Computed values

Cs₂Pb₂Br₃Cl₃ (Cm) was studied in DFT-PBEsol, where its longitudinal sound velocity v_l (polycrystalline) equals 2.353 km/s, its polycrystalline transverse sound velocity equals 1.194 km/s and its Debye characteristic temperature from elastic data equals 121.6 K.